Calculated properties

When a crystal of ZnTe grown at anion share 1 and a temperature of 620 °C, with silver doping of 10^16.9 per cm³ is calculated with VASP (PBEsol), the log₁₀ of the valence-band hole concentration in cm⁻³ is 18.52, the acceptor level EA is 0.0579 eV and the supersaturation of the dopant is -0.865 eV.
We ran our DFT code (r2SCAN) on germanium doped with 10^20.45 gallium atoms/cm³ and 10^20 tin atoms/cm³ at a growth temperature of 750 °C and found that its log₁₀ of the valence-band hole concentration in cm⁻³ is 20.45, its log₁₀ of the solute saturation concentration in cm⁻³ is 20.85 and its supersaturation of the dopant is -0.298 eV.
We ran PBE on the (001) surface of Ba3Mo4Rh2P6 (I4/mmm) and found that its surface energy per unit area is 0.60 J/m^2.
When CaMg2As2 (P-3m1) (ion: Mg, by: vacancy) is calculated with the learned potential PET-MAD (on structures that it relaxed and DFT didn't), the Mg vacancy migration barrier from a machine-learned potential is 0.57 eV and the Mg vacancy migration barrier for 3D diffusion (machine-learning potential) is 3.77 eV.
We ran r2SCAN on the (11-20) face of Cu2GaAl2 (P-3m1) and found that its surface energy per unit area is 0.92 J/m^2.
We ran PBE on the (0 1 0) face of CaSc4Ga5 (Cmcm) and found that its surface energy per unit area is 0.43 J/m^2.
We ran r2SCAN on Si: silicon with 3 C, 1 O and 1 H added, in charge state −1, structure 78bf70 and found that its energy referenced to the starting point is -3.46 eV.
When yttrium fluorosulfide (YSF) (P-3m1) is calculated with r2SCAN, the magnetic moment is 0.00 μB per atom.
When SiO2: α-quartz with 3 O added, in charge state −2, structure b5348b is calculated with our DFT code (PBEsol), the energy referenced to the starting point is -0.48 eV.
When Ga4Si (F-43m) is calculated with r2SCAN+rVV10, the density is 2.73 g/cm3, the energy above the lowest-energy combination of other phases is 587 meV atom⁻¹ and the E_coh per atom is 2.80 eV atom⁻¹.
When the H2N–Si–CH2–Si(NH)(O)–F surface dimer under +1.5% strain is calculated with Quantum ESPRESSO (PBE, equivalent core), the ΔEB(O 1s) is -0.66 eV and the Si 2p core-level shift of the right atom is 3.39 eV.
When RbTaWO6 (Ima2) is calculated with r2SCAN, the density is 6.45 g/cm3 and the E_coh per atom is 6.45 eV atom⁻¹.
We ran PBEsol on LaPtAgSn2 (P4/nmm) and found that its atomic volume is 22.9 A^3/atom.
We ran r2SCAN on Li2IrZn (F-43m) and found that its formation energy per atom is -0.21 eV atom⁻¹.
When Dy2CrGeO8 (I-4m2) is calculated with r2SCAN (remark: 4f moments left out), the magnetic moment is 0.00 μB per atom.
We ran r2SCAN on the (10-10) surface of Er3Pt2 (R-3) and found that its work function φ is 3.40 eV.
When 3C-SiC:OV⁰ [cap: 3 × Sn, strain (%): (+0.8, +0.8, −1.5)] is calculated with ΔSCF r2SCAN, the ZPL energy is 0.9377 eV.
We ran LDA on IrB3S3 (Cm) (compare: mixture) and found that its computed Eg (LDA) is 2.16 eV.
When Pt3Au/Ru(0001) under −1% strain at 300 °C and 10000 Pa is calculated with our DFT code (PBE), the minimum exchange energy with the second layer is 0.89 eV, the activation energy of the reaction between O and H atoms is 0.75 eV, the ΔE‡(OH + H) is 0.24 eV and the log10 of the surface cleaning time in seconds is -4.97.
We ran r2SCAN+rVV10 on the (1 0 0) face of HgZn2F6 (Pnma) and found that its ionization energy (IE) calculated with a semilocal XC functional is 7.76 eV and its EA (semi-local DFT) is 5.29 eV.
We ran r2SCAN on La3O4I (P4/mmm) and found that its magnetic moment is 0.00 μB per atom.
When Ca2PdF6 (Cmce) is calculated with HSE06, the computed energy gap is 3.79 eV.
When the (1 1 1) face of Y3In5 (Cmcm) is calculated with PBE, the work function φ is 3.57 eV.
We ran PBE on BaScSb (I4/mmm) and found that its maximum local magnetic moment is 0.38 μ_B, its spontaneous magnetization is 0.09 T, its abs(P(EF)) is 51 % and its min(E_non-FM) − EFM is 7 meV per magnetic atom.